HSE06 run on Li/Si co-substituted wurtzite AlN with cation-site fractions of 12.5% Li and 25% Si, stress-free, Al30Si12Li6N48 SQS supercell, one configuration finished: longitudinal sound speed along c at open circuit = 10.86 km/s
GGA-PBEsol run on wurtzite Al0.75Sc0.25N containing 8.33 at.% yttrium relative to total cations, (0001) film, ε_xx = ε_yy = +1%, single SQS cell (Al32Sc12Y4N48) (remark: not checked against measurements) finished: longitudinal sound speed along c at open circuit = 8.26 km/s
r²SCAN run on wurtzite GaN with Zn on 4.17% of the cation sites and Sn on 4.17% of the cation sites, stress-free, one quasi-random Ga44Zn2Sn2N48 cell (remark: not checked against measurements) finished: longitudinal sound speed along c at open circuit = 7.96 km/s
r2SCAN+rVV10 run on defective WZ Al0.83Sc0.17N ([V_cation] = 2.08% of cation sites, [V_N] = 2.08% of N sites, mutually compensating), stress-free, Al39Sc8N47 SQS supercell, one configuration finished: longitudinal sound speed along c at open circuit = 9.42 km/s
r2SCAN+rVV10 run on wurtzite Al0.67Sc0.33N containing 8.33 at.% lutetium relative to total cations, stress-free, Al28Sc16Lu4N48 SQS supercell, one configuration finished: longitudinal sound speed along c at open circuit = 7.75 km/s
HSE06 run on Mg/Ti co-substituted wurtzite AlN with cation-site fractions of 16.7% Mg and 16.7% Ti, stress-free, Al32Mg8Ti8N48 SQS supercell, one configuration finished: longitudinal sound speed along c at open circuit = 9.39 km/s
LDA run on wurtzite Al0.75Sc0.25N doped with Si (18.8% of cation sites), charge-compensated by cation vacancies (6.25% of cation sites), stress-free, Al24Sc12Si9N48 SQS supercell, one configuration finished: longitudinal sound speed along c at open circuit = 8.60 km/s
r²SCAN run on Zn/Ge co-substituted wurtzite GaN with cation-site fractions of 8.33% Zn and 8.33% Ge, stress-free, Ga40Zn4Ge4N48 SQS supercell, one configuration (remark: not checked against measurements) finished: longitudinal sound speed along c at open circuit = 7.98 km/s
GGA-PBEsol run on wurtzite Ga0.75Sc0.25N containing 4.17 at.% lanthanum relative to total cations, stress-free, Ga34Sc12La2N48 SQS supercell, one configuration (remark: not checked against measurements) finished: longitudinal sound speed along c at open circuit = 6.87 km/s
r2SCAN+rVV10 run on wurtzite GaN containing 8.33 at.% boron relative to total cations, stress-free, Ga44B4N48 SQS supercell, one configuration (remark: not checked against measurements) finished: longitudinal sound speed along c at open circuit = 8.32 km/s
r²SCAN run on Na/Al co-substituted wurtzite ZnO with cation-site fractions of 8.33% Na and 8.33% Al, stress-free, Zn40Na4Al4O48 SQS supercell, one configuration (remark: not checked against measurements) finished: longitudinal sound speed along c at open circuit = 6.28 km/s
GGA-PBEsol run on wurtzite GaN with Lu on 25% of the cation sites, stress-free, one quasi-random Ga36Lu12N48 cell (remark: not checked against measurements) finished: longitudinal sound speed along c at open circuit = 6.02 km/s
GGA-PBEsol run on Ca/Sn co-substituted wurtzite GaN with cation-site fractions of 8.33% Ca and 8.33% Sn, stress-free, Ga40Ca4Sn4N48 SQS supercell, one configuration (remark: not checked against measurements) finished: longitudinal sound speed along c at open circuit = 7.26 km/s
r²SCAN run on Zn/Ti co-substituted wurtzite AlN with cation-site fractions of 8.33% Zn and 8.33% Ti, (0001) film, ε_xx = ε_yy = +2%, single SQS cell (Al40Zn4Ti4N48) (remark: not checked against measurements) finished: longitudinal sound speed along c at open circuit = 9.56 km/s
GGA-PBEsol run on wurtzite GaN with Mg on 8.33% of the cation sites and Ti on 8.33% of the cation sites, (0001) film at 0% biaxial strain, one quasi-random Ga40Mg4Ti4N48 cell (remark: not checked against measurements) finished: longitudinal sound speed along c at open circuit = 7.66 km/s
GGA-PBEsol run on Zn/Ti co-substituted wurtzite GaN with cation-site fractions of 16.7% Zn and 16.7% Ti, (0001) film, ε_xx = ε_yy = -2%, single SQS cell (Ga32Zn8Ti8N48) (remark: not checked against measurements) finished: longitudinal sound speed along c at open circuit = 7.74 km/s